We ran HSE06 on r²SCAN geometries on an In atom (neighbours O at 2.01, 2.11, 2.11 and 2.19 Å; nearest metal In at 3.05 Å; 2.18 Å from the defect) with the most spin in its sphere at an O vacancy (charge +1; the missing O was bonded to 4 In; nearest metals In at 2.2 Å, In at 2.2 Å, In at 2.3 Å, In at 2.3 Å and In at 3.4 Å) in amorphous mixed oxide of indium, gallium and zinc in the atomic proportions 10:1:1 (remark: not checked against measurements; a learned potential made the glass; it may ionize in a larger cell; this method's Ga and In couplings were 30 to 70% too small in two measured radicals; the isotropic part lacks core polarization; this form is never the stable one in HSE06) and found that its ¹¹⁵In hyperfine tensor average (A<sub>xx</sub> + A<sub>yy</sub> + A<sub>zz</sub>)/3 is 1599 MHz, its ¹¹⁵In HFCC (smallest-magnitude principal component) is 1550 MHz, its ¹¹⁵In A-tensor principal value (middle by absolute value) is 1552 MHz and its A<sub>max</sub>(¹¹⁵In) (hyperfine principal value of largest magnitude) is 1697 MHz.
When Ru(0001) with adsorbed CH<sub>3</sub>C(C)C(C)CHCHCC is calculated with rev-vdW-DF2, the net QTAIM charge on the adsorbate is -1.62 e, the ΔΦ<sub>ads</sub> at an area of 1.02 nm² per adsorbate is -0.75 eV and the highest unscaled harmonic adsorbate frequency ω<sub>max</sub> is 3059 1/cm.
We ran rev-vdW-DF2 on the N/Mo(110) penetration TS (N areal density 1.8 × 10¹⁴ cm⁻², lowest-energy subsurface site no deeper than 2.15 Å ↔ lowest-energy site at 2.15–4.3 Å depth) and found that its N vibrational frequency (lower of two transverse modes, frozen lattice) is 594 1/cm and its higher frequency of the two N modes orthogonal to the reaction coordinate in a rigid host is 695 1/cm.
We ran r²SCAN+rVV10 with PBEsol's Born charges and ε∞ on perovskite CaTiO3 with 1 Ta for Ti and 1 N for O in 8 formula units (lowest arrangement found, stress-free, space group P1, pseudocubic axes a ≤ b ≤ c, single domain at 0 K and fixed strain) (remark: this method missed its lab check; functionals disagree on how polar it is; seems to include a switch that may be irreversible; the cell is polar, so this may be a frozen ferroelectric's response; r2SCAN+rVV10 overestimates undoped CaTiO3's permittivity) and found that its dielectric constant along b between fields of ±1 MV/cm is 158, its P<sub>ind</sub> along b (E = 1 MV/cm, stiffer sense) is 11.34 μC cm⁻², its energy-storage density W at E = 1 MV/cm (E ∥ b, stiffer polarity) is 4.78 J/cm³, its change in polarization on applying 1 MV/cm along the softer of the ±b directions is 16.54 μC cm⁻² and its W<sub>st</sub> (1 MV/cm, E ∥ b, softer sense) is 4.67 J/cm³.
We ran LAK on C15 Pt<sub>2</sub>Y (crystal structure from r2SCAN) and found that its ballistic-limit conductance per cross-sectional area, current crossing the (001) plane is 0.408 ×10¹⁵ S/m², its ballistic-limit conductance per cross-sectional area, current crossing the (110) plane is 0.429 ×10¹⁵ S/m² and its ballistic-limit conductance per cross-sectional area, current crossing the (111) plane is 0.439 ×10¹⁵ S/m².
We ran ωB97M-V//ωB97X-D3(BJ) on dissociative ionization of gaseous OH by electron impact to give O + H⁺ + 2 e⁻ (remark: not checked against measurements) and found that its thermochemical threshold at 0 K is 17.84 eV.
We ran PBEsol on rescaled r²SCAN geometries on an added oxygen atom in amorphous Ta<sub>4</sub>N<sub>5</sub> (ensemble average over cells, no zero-point contribution) (remark: not checked against measurements; a lower path may have been missed; for H in metallic glasses such barriers are mostly above the measured ones; a learned potential made the glass) and found that its E<sub>a</sub>,perm (per atom, vs. triplet O<sub>2</sub> gas) is -0.87 eV.
We ran DFT-HSE06 on interstitial H in amorphous In-Ga-Zn oxide (In:Ga:Zn = 4:1:1) (mean over 10 sites with 1 In + 1 Zn around the site, Fermi level at the conduction band minimum, against ½H2) (remark: a learned potential made the glass; not checked against measurements) and found that its formation energy E<sub>f</sub> of the -1 charge state (-1 state restricted to the hydride) is 1.32 eV.
When an aluminum–fluorine defect pair (Al<sub>Hf</sub>–F<sub>i</sub>) in m-HfO<sub>2</sub> (charge -1, spin 1/2, about C1 symmetry, nucleus: Hf with 7 O at 2.08 to 2.28 Å and 1 F at 2.12 Å, 2.19 Å from the atom with the most spin) is calculated with DD-PBE0 on HSE06 geometries (remark: this charge is never the stable one; the isotropic part lacks core polarization), the Hf-177 isotropic HFCC is -21.9 MHz and the ¹⁷⁷Hf anisotropic hyperfine parameter b (A∥ = a + 2b) is -0.91 MHz.
We ran HSE06 (partly with r²SCAN force constants) + T-matrix and Boltzmann transport on Ca on In's site in zinc-blende InAs (space group F-43m) (charge -1, no free-carrier scattering, 1e20 defects/cm³) (remark: the same calculation in r2SCAN missed its lab check on dopants that give free carriers; the defect's scattering is probably a little low) and found that its lattice thermal conductivity κ<sub>L</sub> at 300 K for a boundary mean free path of 20 nm is 2.74 W/m-K, its lattice thermal conductivity κ<sub>L</sub> at 300 K for a boundary mean free path of 100 nm is 5.08 W/m-K and its lattice thermal conductivity κ<sub>L</sub> at 300 K for a boundary mean free path of 1000 nm is 8.47 W/m-K.
We ran DFT-r2SCAN on hydrogen trapped by the silicon vacancy in cubic RuSi (space group Pm-3m) (H coordinated by 2 Ru and 2 Si) (remark: rough, from a coarse k-mesh) and found that its relaxation volume is -2.8 Å^3.
When orthorhombic Cu<sub>4</sub>Na<sub>3</sub>S<sub>4</sub> (space group Pbam) (relaxed using the r2SCAN functional, c the shortest axis and b the longest) is calculated with DFT-PBEsol, the ballistic-limit conductance per cross-sectional area, current crossing the (111) plane is 0.316 ×10¹⁵ S/m².
We ran LAK on r²SCAN geometries on the P-4m2 phase of Si<sub>3</sub>Ge with arsenic substituted for 1.56% of its germanium atoms (1.9×10²⁰ dopants per cm³) (chemically ordered alloy, periodic neutral impurities, r2SCAN lattice of the undoped host, spin-orbit coupling neglected) (remark: not checked against measurements; the sampled k-points may miss some valleys) and found that its height of the Fermi level above the conduction band bottom is 0.205 eV.
When fluorite-type CoSi2 (space group Fm-3m) (averaged over orientations, single crystal with fully diffuse surfaces) is calculated with RPBE + a Boltzmann size-effect model (remark: not checked against measurements; its bulk resistivity comes from a calculation that missed its lab check), the film resistivity ρ at t = 5 nm, T = 295 K is 19.5 μΩ·cm, the film resistivity ρ at t = 10 nm, T = 295 K is 15.0 μΩ·cm, the film resistivity ρ at t = 20 nm, T = 295 K is 12.7 μΩ·cm and the film resistivity ρ at t = 50 nm, T = 295 K is 11.3 μΩ·cm.
We ran ωB97X-D3(BJ) on gaseous InCl(NMe2)2 (name: chlorobis(dimethylamido)indium) and found that its Hirshfeld charge of the indium atom is 0.66 e, its Hirshfeld charge of the chlorine atom is -0.29 e and its net Hirshfeld charge of each dimethylamido group is -0.19 e.
We ran HSEsol on Hf on Ge's site in alpha-quartz GeO2 (space group P3121) (in its lowest form at each charge) (remark: not checked against measurements) and found that its relaxation volume of the defect with charge +1, electron chemical potential at the VBM is 12.7 Å^3 and its charge-state +1 relaxation volume, Fermi level pinned to the conduction band edge is 19.8 Å^3.